Simulation summary

Formula  Case  Functional  Remark  Log10 of the net rate per site in s⁻¹, ignoring competing reactions (150 °C)  Log10 of the net rate per site in s⁻¹, ignoring competing reactions (250 °C)  Log10 of the net rate per site in s⁻¹, ignoring competing reactions (350 °C)
OH-terminated monoclinic HfO2(-111) (2.3 terminal and 2.3 bridging OH nm⁻²)  reaction O-H* + Ru(EtCp)2 → O-Ru(EtCp)* + EtCpH (Ru(EtCp)2 = bis(ethylcyclopentadienyl)ruthenium) at a full inhibitor layer of (dimethylamino)trimethylsilane (bound by SiMe3(NMe2) + H* → SiC3H9* + C2H7N; 3.1 per nm²), less one molecule per cell,, cell footprint 1.31 nm², gas pressure set to 10 Pa  transition-state theory on HSE06-D3(BJ)//r2SCAN+rVV10  not checked against measurements; the reference layer relaxed to a lower form; with estimated vibrations  -23.5  -19.3  -16.4